Simulation summary

rev-vdW-DF2 gives the reaction HfNCl2* → HfCl2* + N* on Hf/N-terminated HfN(100) (remark: this method puts whole depositions too far uphill; the program warned about an electronic state) a reaction energy at infinite separation of the adsorbed species of 2.39 eV.

rev-vdW-DF2//r²SCAN+rVV10 predicts that the reaction HfCl4 → HfCl3* + Cl* at a full inhibitor layer of pyridine (bound by pyridine → C5H4N* + ½ H2; 4.5 per nm²) on bare TiN(100) (1.78 nm² cell) (remark: not checked against measurements; other bonds change too; the inhibitors move aside, over an unknown barrier) has a ΔE, separated reactants → adsorbed products of 0.31 eV.

optB88-vdW//rev-vdW-DF2 gives the reaction ScBr2* + H* → ScBr* + HBr* on Al/Sc-terminated Al3Sc(111) (remark: this method puts whole depositions too far uphill) a reaction energy at infinite separation of the adsorbed species of 2.81 eV.

rev-vdW-DF2//r²SCAN+rVV10 predicts that the reaction O-H* + Ru(tmm)(CO)3 → O-Ru(CO)3(tmm·H)* (Ru(tmm)(CO)3 = tricarbonyl(trimethylenemethane)ruthenium) at a full inhibitor layer of trimethoxy(phenyl)silane (bound by SiPh(OMe)3 + H* → SiC8H11O2* + CH4O; 2.1 per nm²), less one molecule per cell, on amorphous SiO2 with 4.1×10¹⁴ OH/cm² (slab cell with a surface area of 1.45 nm²) (remark: not checked against measurements; one patch of a glass that a learned potential made; the reference layer relaxed to a lower form; the slab has a lower form) has a ΔE, separated reactants → adsorbed products of -0.42 eV.

RPBE//rev-vdW-DF2 predicts that the reaction Ta(N(CH3)2)3(NH)* → Ta(N(CH3)2)3* + NH* on N-terminated ε-TaN(10-11) (remark: this method puts whole depositions too far uphill) has a reaction energy at infinite separation of the adsorbed species of 0.05 eV.

rev-vdW-DF2 predicts that the reaction CH3NH* → CH3* + NH* on Al/Co-terminated CoAl(110) (remark: not checked against measurements) has a reaction energy at infinite separation of the adsorbed species of -0.65 eV.

RPBE//rev-vdW-DF2 predicts that *CH3N(CH)CHCN(CH3)CH3 + *O → *CH3N(CH)CHCN(CH2)CH3 + *OH on Co(0001) (remark: not checked against measurements) has a reaction energy at infinite separation of the adsorbed species of 0.40 eV.

r²SCAN+rVV10 gives the reaction O-[C4H12NSi]* + MoF6 → O-MoF5* + [C4H12NSi]F at a full inhibitor layer of bis(dimethylamino)dimethylsilane (bound by SiMe2(NMe2)2 + H* → SiC4H12N* + C2H7N; 1.8 per nm²) on amorphous Al2O3 with 7.2 OH per nm² (1.11 nm² cell) (remark: not checked against measurements; one patch of a glass that a learned potential made; the slab has a lower form) a ΔE, separated reactants → adsorbed products of -1.32 eV and a net reaction energy with reactants and products at infinite separation of -0.62 eV.